{"compound": "tetragonal SrPbMgMoO6", "space_group": "I-4", "method": "CHGNet 0.3.0 (machine-learned potential)", "Debye temperature from elastic wave velocities [K]": 331.4}
{"compound": "monoclinic Hf3Nb2C5", "space_group": "C2/m", "method": "GGA-PBEsol", "remark": "doubtful: it relaxed to a cell whose proportions differ from the given one's by over 8%", "density of states N(E) averaged over approximately E_F ± 0.4 eV [states/eV per atom]": 0.279}
{"compound": "rhombohedral TaW2N3", "space_group": "R32", "method": "MACE-MPA-0 (machine-learned potential)", "formation energy [eV atom⁻¹]": -0.53}
{"compound": "Ir", "system": "(001) film, about 10 Å thick, with Co for the outermost Ir", "method": "GGA-PBEsol", "density of states N(E) averaged over approximately E_F ± 0.2 eV [states/eV per atom]": 1.338, "spin polarization near E_F [%]": -46.45, "maximum local spin moment [μ_B]": 1.803}
{"compound": "monoclinic MnTaO4", "space_group": "C2/m", "method": "GGA-PBEsol", "volume [Å³/atom]": 12.6}
{"compound": "cubic Zr4Co7Ge6", "space_group": "Im-3m", "system": "hafnium-for-zirconium substitution, site fraction 1/8", "method": "GGA-PBE", "density of states N(E) averaged over approximately E_F ± 0.4 eV [states/eV per atom]": 0.529}
{"compound": "rhombohedral YScIn2N4", "space_group": "R3m", "method": "GGA-PBEsol", "second-order elastic constant C13 [GPa]": 97.03, "second-order elastic constant C33 [GPa]": 343.3, "second-order elastic constant C44 [GPa]": 94.27, "ν_VRH": 0.255}
{"compound": "orthorhombic TaMo (100) surface", "space_group": "Cmmm", "system": "d_slab = 8.1 Å", "method": "GGA-PBE", "surface energy γ [J/m^2]": 3.16}
{"compound": "monoclinic ScIn3O6", "space_group": "Pc", "method": "r²SCAN", "electron effective mass m* [m_e]": 0.28}
{"compound": "MgZn4O5", "space_group": "R3m", "system": "Mn substituting for Zn (site 4 of 4), 1 in 12", "method": "HSE03", "remark": "doubtful: the step to a band edge, which was taken from another method's bands, may not hold here", "calculated largest eigenvalue gap in the neighborhood of the Fermi level [eV]": 1.183, "calculated E_gap (HOMO-LUMO) [eV]": 1.183, "expt.": "Zn0.8Mg0.2O (alloy, wurtzite, P63mc): optical gap = 3.75 eV (film, 300 K, nominal composition, Mg fraction 0.1725 by EDX, Tauc plot of absorption)"}
{"compound": "monoclinic zinc metastannate (001) surface", "space_group": "C2/m", "system": "d_slab = 18.0 Å", "method": "PBEsol+D3", "remark": "doubtful: it includes the strain energy of another functional's geometry", "surface energy γ [J/m^2]": 0.92}
{"compound": "rhombohedral GeSi3", "space_group": "R3m", "system": "phosphorus-for-germanium substitution, +1.5% biaxial strain in the (0001) plane (cubic {111}), 1 in 7 substituted", "method": "LDA", "calculated largest eigenvalue gap in the neighborhood of the Fermi level [eV]": 0.457, "calculated E_gap (HOMO-LUMO) [eV]": 0.000}
{"compound": "trigonal Ta2NbC3 (10-10) surface", "space_group": "P-3m1", "system": "d_slab = 5.4 Å", "method": "PET-OMat-S (machine-learned potential)", "surface energy γ [J/m^2]": 3.05}
{"compound": "monoclinic W2S3Se", "space_group": "P2/m", "system": "two-dimensional crystal, 2-layer", "method": "PBE+D3(BJ)", "calculated minimum direct energy gap [eV]": 1.561}
{"compound": "Hf2Te3S3", "space_group": "Pm", "system": "sheet, 3 layers", "method": "LDA", "remark": "doubtful", "vacuum work function [eV]": 4.84}
{"compound": "LiScO2", "space_group": "P41212", "system": "(001) surface, 4.9 Å film", "method": "rSCAN", "valence band maximum below the vacuum level [eV]": 5.13}